DFT results

Q: What does PET-OMat-S (machine-learned potential) give for hexagonal GaMnNbC [P-6m2, no. 187] (remark: without LO-TO splitting)?
A: The highest optical phonon frequency at Γ is 617 cm^-1.